First-principles data

compound, space group, theory, result
Ca2Ga3Al4Ge, P-4m2, DFT-r2SCAN, average atomic basin volume of calcium from Bader analysis 15.0 Å^3; average atomic basin volume of gallium from Bader analysis 30.9 Å^3; average atomic basin volume of aluminum from Bader analysis 12.9 Å^3; average atomic basin volume of germanium from Bader analysis 29.1 Å^3
Cu5AuZn4, P4/mmm, DFT-r2SCAN, average atomic basin volume of copper from Bader analysis 12.3 Å^3; average atomic basin volume of gold from Bader analysis 18.3 Å^3; average atomic basin volume of zinc from Bader analysis 12.2 Å^3
Sc2MnZn16, R3m, DFT-r2SCAN, average atomic basin volume of scandium from Bader analysis 12.9 Å^3; average atomic basin volume of manganese from Bader analysis 14.1 Å^3; average atomic basin volume of zinc from Bader analysis 15.3 Å^3
Zr4C3As, P6_3/mmc, DFT-r2SCAN, average atomic basin volume of zirconium from Bader analysis 12.2 Å^3; average atomic basin volume of carbon from Bader analysis 15.2 Å^3; average atomic basin volume of arsenic from Bader analysis 23.4 Å^3
Th2Zn17-type Sm2Fe15Al2, R-3m, DFT-r2SCAN, average atomic basin volume of samarium from Bader analysis 17.6 Å^3; average atomic basin volume of iron from Bader analysis 14.2 Å^3; average atomic basin volume of aluminum from Bader analysis 10.7 Å^3
BaMgPdGe2, I-4m2, DFT-r2SCAN, average atomic basin volume of barium from Bader analysis 25.7 Å^3; average atomic basin volume of magnesium from Bader analysis 6.8 Å^3; average atomic basin volume of palladium from Bader analysis 24.4 Å^3; average atomic basin volume of germanium from Bader analysis 27.6 Å^3
Sr2InSnSe5, Cmc2_1, r2SCAN+rVV10, average atomic basin volume of strontium from Bader analysis 19.6 Å^3; average atomic basin volume of indium from Bader analysis 19.5 Å^3; average atomic basin volume of tin from Bader analysis 20.8 Å^3; average atomic basin volume of selenium from Bader analysis 33.6 Å^3
C3H11N6O3PS2, P-1, r2SCAN+rVV10, average atomic basin volume of carbon from Bader analysis 3.9 Å^3; average atomic basin volume of hydrogen from Bader analysis 2.8 Å^3; average atomic basin volume of phosphorus from Bader analysis 6.9 Å^3; average atomic basin volume of oxygen from Bader analysis 16.6 Å^3; average atomic basin volume of nitrogen from Bader analysis 15.4 Å^3; average atomic basin volume of sulfur from Bader analysis 35.2 Å^3
MgPd3, Fm-3m, DFT-r2SCAN, average atomic basin volume of magnesium from Bader analysis 5.5 Å^3; average atomic basin volume of palladium from Bader analysis 18.6 Å^3
LaCoAl11, C2/m, DFT-r2SCAN, average atomic basin volume of lanthanum from Bader analysis 22.1 Å^3; average atomic basin volume of cobalt from Bader analysis 22.9 Å^3; average atomic basin volume of aluminum from Bader analysis 15.8 Å^3
LaRuO4F, C2/m, DFT-r2SCAN, average atomic basin volume of lanthanum from Bader analysis 18.0 Å^3; average atomic basin volume of ruthenium from Bader analysis 13.3 Å^3; average atomic basin volume of oxygen from Bader analysis 17.3 Å^3; average atomic basin volume of fluorine from Bader analysis 17.4 Å^3
Tl2Bi2US6, C2/m, r2SCAN+rVV10, average atomic basin volume of thallium from Bader analysis 31.4 Å^3; average atomic basin volume of bismuth from Bader analysis 22.0 Å^3; average atomic basin volume of uranium from Bader analysis 19.8 Å^3; average atomic basin volume of sulfur from Bader analysis 30.4 Å^3
Th(AsO4)Cl, C2/m, DFT-r2SCAN, average atomic basin volume of thorium from Bader analysis 17.7 Å^3; average atomic basin volume of arsenic from Bader analysis 7.8 Å^3; average atomic basin volume of oxygen from Bader analysis 15.9 Å^3; average atomic basin volume of chlorine from Bader analysis 29.8 Å^3
La2YScS6, P2_1/c, DFT-r2SCAN, average atomic basin volume of lanthanum from Bader analysis 21.3 Å^3; average atomic basin volume of yttrium from Bader analysis 14.0 Å^3; average atomic basin volume of scandium from Bader analysis 10.0 Å^3; average atomic basin volume of sulfur from Bader analysis 29.1 Å^3
Ca3GaN3, Cmcm, DFT-r2SCAN, average atomic basin volume of calcium from Bader analysis 13.2 Å^3; average atomic basin volume of gallium from Bader analysis 16.2 Å^3; average atomic basin volume of nitrogen from Bader analysis 18.4 Å^3
TlHg2InBr8, P-1, r2SCAN+rVV10, average atomic basin volume of thallium from Bader analysis 33.6 Å^3; average atomic basin volume of mercury from Bader analysis 23.8 Å^3; average atomic basin volume of indium from Bader analysis 15.1 Å^3; average atomic basin volume of bromine from Bader analysis 36.0 Å^3